First-principles data

With PBEsol, we obtain for cubic ordered Al₀.₇₅Ga₀.₂₅As (space group Pm3̄m, no. 221) an average DOS within approximately ±0.4 eV of the Fermi level of 0.422 states/eV per atom.
With WC, we obtain for Au substituting for Hg in Pt3Hg (space group Pm-3m) (1 in 8) an average DOS within approximately ±0.4 eV of the Fermi level of 0.904 states/eV per atom.
With PBEsol, we obtain for Bi substituting for Mo in CrMoCN (space group P3m1) (1 in 9) an average DOS within approximately ±0.4 eV of the Fermi level of 0.480 states/eV per atom, a spin polarization near EF of -0.48 %, a total spin moment per cell of 0.972 μ_B and a maximum site-projected spin moment of 1.052 μ_B.
Calculations on neutral interstitial Hf (Hfᵢ) in trigonal HfTe₂ (space group P3̄m1, no. 164) (biaxially strained by +1.2% in the (0001) plane, cell of 27 atoms) with vdW-DF2 yield an average DOS within approximately ±0.4 eV of the Fermi level of 0.353 states/eV per atom.
With LDA, we obtain for fcc Ti an average DOS within approximately ±0.4 eV of the Fermi level of 1.725 states/eV per atom.
Calculations on a Ba substitutional on Sr (BaSr) in tetragonal NbTiSr₂O₆ (space group I4/m, no. 87) (sublattice concentration 1/6) with vdW-DF-cx yield an average DOS within approximately ±0.4 eV of the Fermi level of 0.212 states/eV per atom.
Calculations on a B substitutional on Ge (BGe) (next to 4 Ge) in trigonal SnGe₂ (space group P3̄m1, no. 164) (sublattice concentration 1/16) with PBE+D3(BJ) yield an average DOS within approximately ±0.4 eV of the Fermi level of 0.137 states/eV per atom.
Calculations on a neutral missing Mo atom (VMo) in rutile MoO₂ (space group P4₂/mnm, no. 136) (24-atom host supercell) with LAK yield an average DOS within approximately ±0.4 eV of the Fermi level of 0.230 states/eV per atom, a spin polarization near EF of 96.70 %, a total spin moment per cell of 10 μ_B and a maximum site-projected spin moment of 1.864 μ_B.
Calculations on Y2CuAu (space group Fm-3m) with r²SCAN yield an average DOS within approximately ±0.4 eV of the Fermi level of 0.600 states/eV per atom and an alloy formation enthalpy from the Pm3̄m parent compounds YCu and YAu of -0.684 meV/atom.
With PBEsol, we obtain for a Fe substitutional on Co (FeCo) (6-fold site) in orthorhombic Al₂Co₃GeO₈ (space group Imm2, no. 44) (sublattice concentration 1/6) an average DOS within approximately ±0.4 eV of the Fermi level of 0.432 states/eV per atom, a spin polarization near EF of -15.09 %, a total spin moment per cell of 5.208 μ_B and a maximum site-projected spin moment of 3.180 μ_B.
With LDA, we obtain for V2TaNbS8 (space group Immm) an average DOS within approximately ±0.4 eV of the Fermi level of 0.645 states/eV per atom.
Calculations on SnGe4 (space group Imm2) with PBEsol yield an average DOS within approximately ±0.4 eV of the Fermi level of 0.064 states/eV per atom.
Calculations on a Sn substitutional on Al (SnAl) (11-fold site) in trigonal Al₃Cu₂ (space group P3̄m1, no. 164) (16.7% Sn doping) with r2SCAN+D3(BJ) yield an average DOS within approximately ±0.4 eV of the Fermi level of 0.310 states/eV per atom.
With PBEsol, we obtain for a Cd substitutional on Sn (CdSn) in ζ′-SnAu₅ (sublattice concentration 1/4) (remark: doubtful) an average DOS within approximately ±0.4 eV of the Fermi level of 0.317 states/eV per atom.
With AM05, we obtain for a Hg substitutional on In (HgIn) in tetragonal SnInAg₆ (space group P4/mmm, no. 123) (sublattice concentration 1/4) an average DOS within approximately ±0.4 eV of the Fermi level of 0.306 states/eV per atom.
With PBE, we obtain for a neutral missing Ge atom (VGe) (site 2 of 3) in trigonal ordered Si₀.₅Ge₀.₃₇₅Sn₀.₁₂₅ (space group P3m1, no. 156) (32-atom host supercell) an average DOS within approximately ±0.4 eV of the Fermi level of 0.148 states/eV per atom.